DFT results

With r2SCAN+rVV10, we obtain for hexagonal InN(11$\bar{2}$0) deposited on cubic Ge(110), lattice match 3 an ideal work of separation (W$_{sep}$) of 1.64 J m-2, a minimum distance across the interface d$_{min}$ of 1.94 angstrom and an interfacial dipole shift of -0.105 eV. With r2SCAN+rVV10, we obtain for hexagonal MgB$_2$(10$\bar{1}$1) deposited on hexagonal WN(10$\bar{1}$0) an ideal work of separation (W$_{sep}$) of 2.23 J m-2, a minimum distance across the interface d$_{min}$ of 1.53 angstrom and a ΔΦ (MgB$_2$ relative to WN) of -1.48 eV. With r2SCAN+rVV10, we obtain for β-Mo$_2$N(001) deposited on cubic AlP(110) a minimum distance across the interface d$_{min}$ of 1.96 angstrom and an interfacial dipole shift of -1.09 eV. With r2SCAN+rVV10, we obtain for Pa-3 PdAs2(110) on Pm-3m LaPb3(110) an ideal work of separation (W$_{sep}$) of 1.73 J m-2, a minimum distance across the interface d$_{min}$ of 2.79 angstrom and a ΔΦ (PdAs$_2$ relative to LaPb$_3$) of 1.53 eV. Calculations on Al$_2$O$_3$ with an AuCo overlayer with r2SCAN with HSE06 band edges (remark: a learned potential made the glass; doubtful) yield a φ$_{Bp}$ of 3.59 eV. With HSE06 + SOC, we obtain for the junction between GaAs and Al$_{0.875}$Ga$_{0.125}$As$_{0.25}$P$_{0.75}$ on a (001) GaAs substrate a conduction band lineup (Al$_{0.875}$Ga$_{0.125}$As$_{0.25}$P$_{0.75}$ measured from GaAs) of -0.181 eV, a valence band lineup (GaAs measured from Al$_{0.875}$Ga$_{0.125}$As$_{0.25}$P$_{0.75}$) of 0.733 eV, a calculated band gap E$_g$ of GaAs of 1.30 eV and a calculated band gap E$_g$ of Al$_{0.875}$Ga$_{0.125}$As$_{0.25}$P$_{0.75}$ of 1.86 eV. Calculations on Pnma InSbS3(001) on P4/nmm SrTiN2(001) with r2SCAN+rVV10 yield an ideal work of separation (W$_{sep}$) of 0.385 J m-2, a minimum distance across the interface d$_{min}$ of 2.89 angstrom and an interfacial dipole shift of 1.42 eV. With r2SCAN+rVV10 with HSE06 band edges, we obtain for the rhombohedral SrNiF$_6$(11$\bar{2}$0)/rhombohedral CuRhO$_2$(01$\bar{1}$2) interface a valence band lineup (SrNiF$_6$ measured from CuRhO$_2$) of -2.40 eV and a conduction band lineup (SrNiF$_6$ measured from CuRhO$_2$) of -0.860 eV.